Computed values

Crystal & Symmetry & Method & Mean atomic volume [A^3/atom] \\
\hline
MnTi2O4 & Fd-3m & PBEsol & 11 \\